DFT results

With r2SCAN on HSE06 geometries, we obtain for Ta on Si's site in diamond cubic Si in Fd-3m (charge 0, spin 1/2, about D2d symmetry, nucleus: Si with 4 Si at 2.36 Å, 6.66 Å from the atom with the most spin, mean of 8 alike) (remark: the isotropic part lacks core polarization) a ²⁹Si Fermi contact term of -1.89 MHz and an anisotropic ²⁹Si hyperfine constant b (A∥ = a + 2b) of -0.06 MHz.
With r2SCAN on HSE06 geometries, we obtain for an oxygen-for-carbon substitution next to a boron-for-silicon substitution in 4H-SiC (4H polytype, charge 0, spin 1/2, on the hexagonal site of C and the quasi-cubic site of Si, about Cs symmetry, nucleus: Si with 4 C at 1.88 to 1.92 Å, 2.63 Å from the atom with the most spin) (remark: the isotropic part lacks core polarization) a ²⁹Si Fermi contact term of -13.0 MHz and an anisotropic ²⁹Si hyperfine constant b (A∥ = a + 2b) of -2.64 MHz.
With HSE06, we obtain for hydrogen at an interstitial site next to a titanium-for-silicon substitution in β-Si3N4 (charge -2, spin 1/2, about Cs symmetry, nucleus: Si with 4 N at 1.69 to 1.76 Å, 3.28 Å from the atom with the most spin, mean of 2 alike) (remark: the isotropic part lacks core polarization) a ²⁹Si Fermi contact term of -28.2 MHz and an anisotropic ²⁹Si hyperfine constant b (A∥ = a + 2b) of -1.21 MHz.